| compound | functional | minimum adsorbate–surface C–Rh distance [Å] | d$_{max}$(C-H) within the adsorbate [Å] | longest intra-adsorbate C-C bond length [Å] |
|---|---|---|---|---|
| CH$_{3}$CCH on Rh(100) | rev-vdW-DF2 | 2.06 | 1.11 | 1.51 |